Task: estimate the r2SCAN result for the Si-Be pair (SiGa–BeGa) in beta-gallium(III) oxide (charge 0, on the Ga site with 4 O at 1.84 to 1.87 Å, atom: Be with 4 O at 1.65 to 1.78 Å, part of the defect).
Answer: Bader charge of Be (ground state) 1.75 e

Q: What does r2SCAN give for a Be substitutional on C (BeC) in cubic tantalum monocarbide (space group Fm-3m)?
A: The Bader charge of Be is 0.11 e, the magnetic moment of Be is 0 μB, the relaxation volume is 3.6 Å³ and the shortest Be-Ta distance is 2.30 Å.

Q: What does r2SCAN give for the vacancy-Be pair (VN–BeGa) in wurtzite gallium(III) nitride (space group P63mc) (charge 0, atom: Be with 3 N at 1.70 Å, part of the defect) (remark: the vacancy's electrons may be shared out unevenly)?
A: The Bader charge of Be (ground state) is 1.70 e.